When Mg3Rh4As (space group I4/mmm) is calculated with r²SCAN, the formation energy from the elements is -0.59 eV atom⁻¹. We ran r2SCANh on CdSn7Nb8O28 (space group C2) and found that its formation energy from the elements is -2.26 eV atom⁻¹. When W3Ru5B2 (space group P4/mbm) is calculated with r2SCAN+rVV10, the formation energy from the elements is -0.10 eV atom⁻¹. We ran r2SCAN+rVV10 on RuSi8As8S7 (space group P1) and found that its formation energy from the elements is -0.25 eV atom⁻¹. When Ba3YMg4 (space group P4/mmm) is calculated with r²SCAN, the formation energy from the elements is -0.04 eV atom⁻¹. We ran r2SCAN+rVV10 on Ca3InSn3 (space group C2/m) and found that its formation energy from the elements is -0.66 eV atom⁻¹. When BaEuN2 (space group C2/m) is calculated with r2SCAN+rVV10, the formation energy from the elements is -0.89 eV atom⁻¹. When Ti2VIn (space group P4/mmm) is calculated with r2SCAN+rVV10, the formation energy from the elements is -0.20 eV atom⁻¹. When LaCuI (space group C2/m) is calculated with r2SCAN+rVV10, the formation energy from the elements is -0.92 eV atom⁻¹. We ran r2SCAN+rVV10 on In2AlP3 (space group I-4m2) and found that its formation energy from the elements is -0.46 eV atom⁻¹. When SbS2 (space group C2/m) is calculated with r2SCAN+rVV10, the formation energy from the elements is -0.26 eV atom⁻¹. We ran r2SCAN+rVV10 on Sc11Mg9Ni4 (space group Cmmm) and found that its formation energy from the elements is -0.18 eV atom⁻¹.